First-principles data

Crystal, Symmetry, Functional, Valence-band separation E_v1 − E_v2 [eV]
Rb₄SrCl₆ (rubidium strontium chloride), R3̄c, r2SCAN+rVV10, 0.00
Ba₂SnS₄ (barium tin sulfide), Pna2₁, r2SCAN+rVV10, 0.00
Na2SrAsH, P4/mmm, DFT (r2SCAN), 0.00
eitelite Na₂Mg(CO₃)₂, -, DFT (r2SCAN), 0.07